DFT results

orthorhombic Gd$_{3}$Si$_{2}$O$_{8}$Br in Pnma, orthorhombic, neutral missing Si atom ($\mathrm{v_{Si}}$), Si-rich by r²SCAN => energy of formation 12.4 eV
wurtzite cadmium telluride, neutral missing Te atom ($\mathrm{v_{Te}}$), Te-rich by r2SCAN+rVV10 => energy of formation 2.9 eV